Computed values

GGA-PBE run on Sr2PbHf3O9 in P4/mmm, +2.4% shear strain between [100] and [001] finished: average distance from each atom to its closest neighbor = 2.233 Å, minimum first-shell distance around Hf = 2.065 Å, longest Hf–X distance (X = first-shell neighbor) = 2.083 Å
GGA-PBE run on ZrMo3Fe3Ge6 in Cmm2, shear strain of +1.2% between the [010] and [100] directions (remark: not the ground state) finished: average distance from each atom to its closest neighbor = 2.606 Å, minimum first-shell distance around Ge = 2.551 Å, longest Ge–X distance (X = first-shell neighbor) = 2.892 Å
GGA-PBE run on Ti3InN4 in Pm-3m, fixed Zr3InN4 cell finished: average distance from each atom to its closest neighbor = 2.321 Å, mean distance d_avg of the 6 nearest atoms from the Ti site = 2.321 Å
GGA-PBE run on AlTaO4 in R-3m, fixed VTaO4 cell finished: average distance from each atom to its closest neighbor = 2.079 Å, mean distance d_avg of the 8 nearest atoms from the Al site = 2.159 Å
GGA-PBEsol run on Hf3Fe6Sn2C in P-3m1, on the lattice of Ti3Fe6Sn2C finished: average distance from each atom to its closest neighbor = 2.370 Å, first-shell ⟨d⟩ at the Hf site = 2.469 Å
GGA-PBE run on Si2GeO6 in C2, ε = +1% along [010], all other strain components zero finished: average distance from each atom to its closest neighbor = 1.642 Å, minimum first-shell distance around Ge = 1.745 Å, longest Ge–X distance (X = first-shell neighbor) = 1.747 Å
GGA-PBEsol run on TaWMoAs3 in P-6m2, fixed TaWMoP3 cell finished: average distance from each atom to its closest neighbor = 2.459 Å, mean distance d_avg of the 6 nearest atoms from the As site = 2.467 Å
PBE+D3(BJ) run on TaAsCl in R3m, shear strain of +2.4% between the [1-100] and [0001] directions finished: average distance from each atom to its closest neighbor = 2.578 Å, minimum first-shell distance around Cl = 2.509 Å, longest Cl–X distance (X = first-shell neighbor) = 2.512 Å
r2SCAN+D3(BJ) run on ZrTiS3Se in P3m1, ε = +2% along [11-20], all other strain components zero finished: average distance from each atom to its closest neighbor = 2.514 Å, minimum first-shell distance around S = 2.453 Å, longest S–X distance (X = first-shell neighbor) = 2.539 Å
GGA-PBE run on La2MnCoSi2 in P-4m2, +2% biaxial strain in the (001) plane, other dimensions held finished: average distance from each atom to its closest neighbor = 2.601 Å, minimum first-shell distance around Mn = 2.380 Å, longest Mn–X distance (X = first-shell neighbor) = 2.380 Å
GGA-PBE run on MnCdZn2O4 in Pm, fixed MgCdZn2O4 cell finished: average distance from each atom to its closest neighbor = 2.021 Å, mean distance d_avg of the 4 nearest atoms from the Mn site = 2.010 Å
GGA-PBEsol run on NiCoO2 in R-3m, fixed PtCoO2 cell finished: average distance from each atom to its closest neighbor = 1.919 Å, mean distance d_avg of the 2 nearest atoms from the Ni site = 1.917 Å
r²SCAN run on Cd2ZnSeTe2 in Imm2, +3% biaxial strain parallel to (100), zero out-of-plane strain finished: average distance from each atom to its closest neighbor = 2.724 Å, minimum first-shell distance around Se = 2.577 Å, longest Se–X distance (X = first-shell neighbor) = 2.746 Å
GGA-PBEsol run on Ga3P2As in P-4m2, +2.25% uniaxial strain along [100], other dimensions held finished: average distance from each atom to its closest neighbor = 2.392 Å, minimum first-shell distance around Ga = 2.374 Å, longest Ga–X distance (X = first-shell neighbor) = 2.453 Å
GGA-PBEsol run on RuCo in R-3m, shear strain of +1.8% between the [11-20] and [1-100] directions (remark: not the ground state) finished: average distance from each atom to its closest neighbor = 2.538 Å, minimum first-shell distance around Ru = 2.538 Å, longest Ru–X distance (X = first-shell neighbor) = 2.601 Å
GGA-PBE run on hexagonal close-packed Rh, ε = +1% along [0001], all other strain components zero finished: average distance from each atom to its closest neighbor = 2.716 Å, minimum first-shell distance around Rh = 2.716 Å, longest Rh–X distance (X = first-shell neighbor) = 2.724 Å
GGA-PBEsol run on WRuO4 in P-421m, +3% biaxial strain in the (001) plane, other dimensions held finished: average distance from each atom to its closest neighbor = 1.972 Å, minimum first-shell distance around O = 1.913 Å, longest O–X distance (X = first-shell neighbor) = 2.106 Å
GGA-PBEsol run on V3B4 in Immm, +1.6% biaxial strain parallel to (001), zero out-of-plane strain finished: average distance from each atom to its closest neighbor = 1.963 Å, minimum first-shell distance around B = 1.730 Å, longest B–X distance (X = first-shell neighbor) = 1.771 Å
GGA-PBEsol run on FeNiB2 in Pmc21, ε = +1.6% along [010], all other strain components zero finished: average distance from each atom to its closest neighbor = 1.965 Å, minimum first-shell distance around B = 1.840 Å, longest B–X distance (X = first-shell neighbor) = 2.165 Å
GGA-PBEsol run on In2TeSe, freestanding sheet, in-plane uniaxial ε = +2%, ⊥ shortest lattice translation finished: average distance from each atom to its closest neighbor = 2.735 Å, thickness between the outermost atoms = 5.401 Å, minimum first-shell distance around Te = 2.809 Å, longest Te–X distance (X = first-shell neighbor) = 2.816 Å, in-plane strain perpendicular to the loading direction = -0.490 %
r²SCAN run on SnGe3Se4 in C2/m, +1% biaxial strain parallel to (001), zero out-of-plane strain finished: average distance from each atom to its closest neighbor = 2.749 Å, minimum first-shell distance around Sn = 2.961 Å, longest Sn–X distance (X = first-shell neighbor) = 2.974 Å
GGA-PBE run on Zr3TiO8 in I-42m, fixed HfZr3O8 cell finished: average distance from each atom to its closest neighbor = 1.996 Å, mean distance d_avg of the 4 nearest atoms from the Ti site = 1.869 Å
GGA-PBEsol run on ScCrFeCoO6 in R3, +2.25% shear strain between [1-100] and [0001] finished: average distance from each atom to its closest neighbor = 1.936 Å, minimum first-shell distance around Fe = 1.954 Å, longest Fe–X distance (X = first-shell neighbor) = 2.134 Å
GGA-PBE run on RuNi in P4/mmm, fixed RuIr cell finished: average distance from each atom to its closest neighbor = 2.712 Å, mean distance d_avg of the 12 nearest atoms from the Ni site = 2.714 Å